Simulation summary

crystal, system, functional, remark, "core-level Hf 4f7/2 binding energy (from the vacuum level of the adsorbate-free surface, calibrated to one measured line) [eV]"
"hydroxylated monoclinic HfO2(-111), with 2.3 terminal OH and 2.3 bridging OH per nm²", "surface Hf atom (bonded to 6 O and H; 1.9 Å below the adsorbate-free surface's top heavy atom; one of 2 alike) beside reacted B2H6 (rearranged), coverage 0.76 per nm²", PBEsol ΔSCF on r2SCAN+rVV10 geometries, "its lab check passed, but had no case like this; its calibration, in a metal, may not carry over; other products may be lower; less sure for a transition metal in a compound", 21.04